DFT results

Formula & Symmetry & Theory & Result \\
\hline
monoclinic BeZnGa$_{2}$As$_{2}$Te$_{2}$ & P2, monoclinic & r2SCAN & donor level depth E$_{C}$ − E$_{D}$ (hydrogenic model) 13.0 meV; a$_{B}$* of a hydrogen-like donor 46.9 Å; static dielectric constant for point-charge screening 11.8 \\
orthorhombic Zr$_{2}$ON$_{2}$ & Ibca, orthorhombic & r2SCAN & donor level depth E$_{C}$ − E$_{D}$ (hydrogenic model) 14.3 meV; a$_{B}$* of a hydrogen-like donor 16.3 Å; static dielectric constant for point-charge screening 30.8 \\
Y2Se3 & Immm & r2SCAN+rVV10 & donor level depth E$_{C}$ − E$_{D}$ (hydrogenic model) 40.8 meV; a$_{B}$* of a hydrogen-like donor 12.0 Å; static dielectric constant for point-charge screening 14.4 \\
trigonal Rb$_{4}$Hf$_{2}$ZrSn$_{2}$O$_{12}$ & P$\bar{3}$m1, trigonal & r2SCAN & donor level depth E$_{C}$ − E$_{D}$ (hydrogenic model) 59.7 meV; a$_{B}$* of a hydrogen-like donor 8.5 Å; static dielectric constant for point-charge screening 14.4 \\
chalcopyrite-type ZnSiP$_{2}$ & - & r2SCAN & donor level depth E$_{C}$ − E$_{D}$ (hydrogenic model) 45.3 meV; a$_{B}$* of a hydrogen-like donor 13.8 Å; static dielectric constant for point-charge screening 11.2 \\
tetragonal Mg$_{3}$CdSc$_{8}$Se$_{16}$ & P$\bar{4}$m2, tetragonal & r2SCAN+rVV10 & donor level depth E$_{C}$ − E$_{D}$ (hydrogenic model) 31.1 meV; a$_{B}$* of a hydrogen-like donor 15.8 Å; static dielectric constant for point-charge screening 14.6 \\
tetragonal LiAgCdGeS$_{4}$ & I$\bar{4}$, tetragonal & r2SCAN & donor level depth E$_{C}$ − E$_{D}$ (hydrogenic model) 55.4 meV; a$_{B}$* of a hydrogen-like donor 15.6 Å; static dielectric constant for point-charge screening 8.4 \\
orthorhombic Bi$_{4}$Se$_{3}$S$_{3}$ & Pmc2$_{1}$, orthorhombic & r2SCAN+rVV10 & donor level depth E$_{C}$ − E$_{D}$ (hydrogenic model) 2.4 meV; a$_{B}$* of a hydrogen-like donor 48.0 Å; static dielectric constant for point-charge screening 61.3 \\
monoclinic AgPbAuO$_{2}$ & C2/c, monoclinic & r2SCAN & donor level depth E$_{C}$ − E$_{D}$ (hydrogenic model) 42.0 meV; a$_{B}$* of a hydrogen-like donor 13.2 Å; static dielectric constant for point-charge screening 13.1 \\
rhombohedral NaSbSe$_{2}$ & R$\bar{3}$m, rhombohedral & r2SCAN+rVV10 & donor level depth E$_{C}$ − E$_{D}$ (hydrogenic model) 1.1 meV; a$_{B}$* of a hydrogen-like donor 112.8 Å; static dielectric constant for point-charge screening 69.3 \\
scheelite HfGeO$_{4}$ & - & r2SCAN & donor level depth E$_{C}$ − E$_{D}$ (hydrogenic model) 78.7 meV; a$_{B}$* of a hydrogen-like donor 5.7 Å; static dielectric constant for point-charge screening 16.1 \\
cubic KBiSe$_{2}$ & Fd$\bar{3}$m, cubic & r2SCAN+rVV10 & donor level depth E$_{C}$ − E$_{D}$ (hydrogenic model) 1.3 meV; a$_{B}$* of a hydrogen-like donor 57.7 Å; static dielectric constant for point-charge screening 87.1 \\
cubic Ga$_{8}$SbAs$_{7}$ & F$\bar{4}$3m, cubic & r2SCAN & donor level depth E$_{C}$ − E$_{D}$ (hydrogenic model) 2.9 meV; a$_{B}$* of a hydrogen-like donor 174.0 Å; static dielectric constant for point-charge screening 14.4 \\
tetragonal Ag$_{2}$HgGeS$_{4}$ & I$\bar{4}$2m, tetragonal & r2SCAN & donor level depth E$_{C}$ − E$_{D}$ (hydrogenic model) 8.6 meV; a$_{B}$* of a hydrogen-like donor 60.7 Å; static dielectric constant for point-charge screening 13.9 \\
cubic Na$_{4}$YSb$_{3}$Te$_{8}$ & P4$_{3}$32, cubic & r2SCAN & donor level depth E$_{C}$ − E$_{D}$ (hydrogenic model) 2.3 meV; a$_{B}$* of a hydrogen-like donor 45.6 Å; static dielectric constant for point-charge screening 66.0 \\
rhombohedral Sr$_{3}$SnSe$_{3}$S & R3m, rhombohedral & r2SCAN+rVV10 & donor level depth E$_{C}$ − E$_{D}$ (hydrogenic model) 12.3 meV; a$_{B}$* of a hydrogen-like donor 30.4 Å; static dielectric constant for point-charge screening 18.6 \\
tetragonal Mg$_{2}$CdZn$_{2}$S$_{5}$ & I$\bar{4}$m2, tetragonal & r2SCAN & donor level depth E$_{C}$ − E$_{D}$ (hydrogenic model) 58.6 meV; a$_{B}$* of a hydrogen-like donor 15.9 Å; static dielectric constant for point-charge screening 7.7 \\
kesterite Cu2ZnGeS4 & I-4 & r2SCAN & donor level depth E$_{C}$ − E$_{D}$ (hydrogenic model) 24.6 meV; a$_{B}$* of a hydrogen-like donor 28.2 Å; static dielectric constant for point-charge screening 10.4 \\
monoclinic CuGaTeSe & Cc, monoclinic & r2SCAN+rVV10 & donor level depth E$_{C}$ − E$_{D}$ (hydrogenic model) 6.4 meV; a$_{B}$* of a hydrogen-like donor 87.5 Å; static dielectric constant for point-charge screening 12.8 \\
orthorhombic BaSrGeO$_{4}$ & P2$_{1}$2$_{1}$2$_{1}$, orthorhombic & PBEsol & donor level depth E$_{C}$ − E$_{D}$ (hydrogenic model) 25.38 meV; a$_{B}$* of a hydrogen-like donor 15.5 Å; static dielectric constant for point-charge screening 18.2 \\
rhombohedral Cd$_{15}$ZnSe$_{16}$S$_{16}$ & R3, rhombohedral & r2SCAN & donor level depth E$_{C}$ − E$_{D}$ (hydrogenic model) 39.6 meV; a$_{B}$* of a hydrogen-like donor 12.3 Å; E$_{b}$ (hydrogenic acceptor) 43.3 meV; acceptor Bohr radius 11.3 Å; static dielectric constant for point-charge screening 14.9 \\
trigonal CaCdAlSiAs & P3m1, trigonal & r2SCAN & donor level depth E$_{C}$ − E$_{D}$ (hydrogenic model) 13.4 meV; a$_{B}$* of a hydrogen-like donor 23.6 Å; static dielectric constant for point-charge screening 21.1 \\
InSe2 & C2/m & r2SCAN+rVV10 & donor level depth E$_{C}$ − E$_{D}$ (hydrogenic model) 14.2 meV; a$_{B}$* of a hydrogen-like donor 35.4 Å; static dielectric constant for point-charge screening 14.1 \\
HgZn2Si3As6 & C2 & r2SCAN & donor level depth E$_{C}$ − E$_{D}$ (hydrogenic model) 5.0 meV; a$_{B}$* of a hydrogen-like donor 98.1 Å; static dielectric constant for point-charge screening 14.8 \\